Calculations on MgSc2Ni in P4/mmm with DFT-PBEsol (remark: without LO-TO splitting) yield an ω_max(Γ) of 247 cm-1.